PBEsol+D3 predicts that cubic tin nitride in I-43d, no. 220 has a heat of formation of 0.1 eV/atom.
r2SCAN gives orthorhombic Tl2NiF5 in Cmcm, no. 63 a magnetization M of 0.0 μ_B/atom.
PBE predicts that orthorhombic WTiO4 in Cmmm, no. 65 (ε_[100] = +1.5%, uniaxial) has an electronic DOS in a window of about ±0.2 eV centered on the Fermi energy of 0.635 states/eV per atom, an elastic strain energy of 3.574 meV/atom and a uniaxial stress (+ tensile, − compressive) of 7.028 GPa.
LDA gives beta-Pb3P2O8 in R-3m (+2% biaxial strain in the (11-20) plane) (remark: doubtful) a harmonic mean of the directional hole effective masses of 1.702 m₀.
EAM (force field) predicts that W3Mo2 in C2/m (-0.8% biaxial strain in the (001) plane) has a mean atomic volume of 16 Å3/atom.
PET-MAD-S 1.6 (machine-learned potential) predicts that a 2D form of gallium(II) sulfide (uniaxial ΔL/L0 = +1% along the in-plane direction orthogonal to a shortest lattice vector) has an elastic strain energy of 0.900 meV/atom and a 2D uniaxial stress σ (positive in tension) of 0.810 N/m.
PBE gives a 2D form of Hf2TiSnS8 (+1.5% in-plane uniaxial strain perpendicular to the shortest lattice vector, other dimensions fixed) a theoretical direct gap Eg,dir of 0.949 eV.
r²SCAN+SOC predicts that orthorhombic ZrMo3N4 in Cmmm, no. 65 has a theoretical Eg of 0.0 eV.
PET-MAD-S 1.6 (machine-learned potential) predicts that fluorite-type cobalt disilicide (remark: without LO-TO splitting) has a highest optical phonon frequency at Γ of 305 cm⁻¹.
PBE predicts that rhombohedral zinc silicon nitride in R3m, no. 160 (under biaxial strain of +1.2% in the (0001) plane) has a theoretical direct gap Eg,dir of 0.625 eV.
MACE-MPA-0 (machine-learned potential) gives orthorhombic Nb8C3N5 in Amm2, no. 38 (ε_[010] = +0.75%, uniaxial) an elastic strain energy of 0.965 meV/atom and a uniaxial stress (+ tensile, − compressive) of 3.698 GPa.
PBE+D3(BJ) gives monoclinic ordered Al1.5Ga0.5O3 in Cm, no. 8 (-4.5% biaxial (010) strain at constant perpendicular cell length) a CBM effective mass of 0.39 m₀.